Simulation summary

According to rev-vdW-DF2//PBE0-D3(BJ), the gas-phase reaction AlHBr2 → AlBr + HBr (remark: the same calculation in ωB97M-V missed its lab check) has a reaction enthalpy at 298 K of 193.2 kJ/mol.

At the RPBE + a Boltzmann size-effect model level, Cu₅Ca (P6/mmm, no. 191) (averaged over orientations, single crystal with fully diffuse surfaces) (remark: not checked against measurements; its bulk resistivity comes from a calculation that missed its lab check) shows a square-wire resistivity at 295 K (5 nm wide) of 29.0 μΩ cm, a square-wire resistivity at 295 K (10 nm wide) of 17.7 μΩ cm, a square-wire resistivity at 295 K (20 nm wide) of 11.9 μΩ cm and a square-wire resistivity at 295 K (50 nm wide) of 8.42 μΩ cm.

According to PBEsol on rescaled r²SCAN geometries, a suspended (100)-oriented film, 1.79 nm in thickness, of NiSi (Pnma, no. 62) (28 atomic layers, both faces Si-terminated and cut 0.87 Å above the next Ni layer, 300 K, current along [001]) (remark: not checked against measurements) has a ballistic conductance per width of 10.0 G₀/nm, a ballistic conductance per cross-sectional area of 0.434 ×10¹⁵ S/m², a ratio to the bulk's ballistic conductance per area of 0.849 and a ratio to the bulk's conductivity (at the same constant relaxation time) of 0.409.

At the ωB97X-D3(BJ) level, gaseous SnF3Br⁺ (doublet, cation of: bromotrifluorotin) shows a Sn-F distance (center to ligand) of 1.854 Å, a Sn-Br distance of 2.635 Å, a smallest Br-Sn-F angle of 96 degrees, a largest Br-Sn-F angle of 102 degrees, a smallest F-Sn-F angle of 116 degrees and a largest F-Sn-F angle of 118 degrees.

According to r²SCAN+rVV10, the reaction N-H* + Hf(NMe2)4 → N-Hf(NMe2)3* + HNMe2 (Hf(NMe2)4 = tetrakis(dimethylamido)hafnium) at a full inhibitor layer of benzotriazole (bound by benzotriazole + NH2* → C6H4N3* + NH3; 3.4 per nm²), less one molecule per cell, on amorphous Si₃N₄ with surface densities of 4.3 NH₂ and 4.3 NH per nm² (1.16 nm² cell) (remark: one patch of a glass that a learned potential made; the slab has a lower form) has a Bader charge of the reacting Hf atom at the transition state of 2.42 e.

At the transition-state theory on ωB97M(2)//PBE0-D3(BJ) level, the gas-phase reaction InH2(SH) → InH + H2S (remark: not checked against measurements) shows a log10 of the high-pressure rate constant in s⁻¹ (200 °C) of -9.4, a log10 of the high-pressure rate constant in s⁻¹ (300 °C) of -5.4 and a log10 of the high-pressure rate constant in s⁻¹ (400 °C) of -2.5.

At the PBEsol (partly with r²SCAN force constants) + T-matrix and Boltzmann transport level, the Br_{N} defect in AlN (charge +2, no free-carrier scattering, 1e20 defects/cm³, averaged over directions) (remark: the same calculation in r2SCAN missed its lab check on dopants that give free carriers; the defect's scattering is probably a little low) shows a lattice thermal conductivity at 300 K (free paths limited by boundaries to 20 nm) of 24.9 W/(m K), a lattice thermal conductivity at 300 K (free paths limited by boundaries to 100 nm) of 46.4 W/(m K) and a lattice thermal conductivity at 300 K (free paths limited by boundaries to 1000 nm) of 70.7 W/(m K).

According to optB88-vdW//rev-vdW-DF2, Mo((CH3)3CN)(N(CH3)2)2 adsorbed on Si-terminated tetragonal MoSi2(112) (remark: the same calculation in rev-vdW-DF2 missed its lab check) has a formation energy (against Mo(s), CH4(g), NH3(g) and H2(g)) of 3.62 eV.

According to CCSD(T)//ωB97X-D3(BJ), gaseous SnMe (name: methyltin) (remark: not checked against measurements) has a vertical ionization energy of 6.79 eV, an adiabatic ionization energy of 6.78 eV, a vertical electron affinity of 0.88 eV, an adiabatic electron affinity of 0.92 eV and an anion vertical detachment energy of 0.95 eV.

At the LAK on r²SCAN geometries level, an O atom (neighbours Ga at 2.03 Å (which has 5 O), Ga at 2.07 Å (5 O), In at 2.08 Å (5 O), In at 2.20 Å (6 O); 2.53 Å from the defect) at an O vacancy holding two H (charge +1; as two H on metals; the missing O was bonded to 3 In and 1 Zn; nearest metals Zn at 1.7 Å, In at 2.3 Å, In at 2.3 Å, In at 2.5 Å and Zn at 3.0 Å) in non-crystalline InGaZnO₄ (remark: a learned potential made the glass; the structure isn't a minimum in HSE06; this form is never the stable one in HSE06) shows a net s spin on the atom (in its PAW sphere) of 0.002 electrons and a net p spin on the atom (in its PAW sphere) of 0.056 electrons.

According to DFT (LDA), GaN (wurtzite), Sc content 50% of cation sites ((0001) film at +3% biaxial strain, one quasi-random Ga24Sc24N48 cell, lowest unconstrained path found for polarization reversal in 48 formula units) (remark: not checked against measurements) has a switching barrier of 25.3 meV per formula unit.

At the ωB97M-V/C-PCM//B3LYP-D4 with no outer waters level, the aqueous-phase substitution reaction [VO₂(H₂O)₄]⁺ + C₂H₄O₂ → [VO₂(C₂H₄O₂)(H₂O)₃]⁺ + H₂O (ligand, in any protonation state: acetate) (remark: not checked against measurements, and ωB97M-V/SMD's mean absolute error on binding constants is 8.1 log units) shows a log10 of the equilibrium constant at 25 °C of 0.0.